HSE06 predicts that ZrSiC₂(112̄0) surface (R3m, no. 160) (6.6 Å film) has a CBM depth below vacuum of 2.52 eV.